Computed values

We ran AM05 on intermetallic YZrSn₄ (space group F4̄3m) and found that its ΔE_f is -0.04 eV per atom.
We ran r2SCAN on intermetallic Ca₂RhAgGa (space group Imm2) and found that its ΔE_f is -0.52 eV per atom.
When Pt2AgSn (space group Fm-3m) is calculated with LDA, the ΔE_f is -0.23 eV per atom.
We ran BEEF-vdW on intermetallic LaCd₂ (space group P6/mmm) and found that its ΔE_f is -0.37 eV per atom.
We ran PET-OMat-S (machine-learned potential) on intermetallic NbTi₄Mo (space group P3m1) and found that its ΔE_f is 0.01 eV per atom.
We ran HSE06 on intermetallic CaLaPt₄ (space group Immm) and found that its ΔE_f is -0.97 eV per atom.
We ran WC on ordered In₀.₂Ga₀.₈P₀.₂As₀.₈ (space group R3m) and found that its ΔE_f is -0.29 eV per atom.
When BaPbWO₆ (barium lead tungsten oxide) (space group P312) is calculated with HSE06, the ΔE_f is -1.92 eV per atom.
When PbCd₅Se₆ (lead cadmium selenide) (space group C2/m) is calculated with SCAN+rVV10, the ΔE_f is -0.59 eV per atom.
We ran PBEsol on AuBO₂ (space group I4̄2d) and found that its ΔE_f is -1.09 eV per atom.
We ran r2SCAN on dititanium oxide (space group Cmcm) and found that its ΔE_f is -1.95 eV per atom.
When intermetallic Ta₂ZnAl (space group Amm2) is calculated with BEEF-vdW, the ΔE_f is -0.11 eV per atom.